Q: What does HSE06 give for CaBi2Te4 in R-3m?
A: The calculated bandgap energy is 1.6 eV.

Task: estimate the r²SCAN result for CaThNb2O8 in C2.
Answer: shear modulus μ 53 GPa and E 139 GPa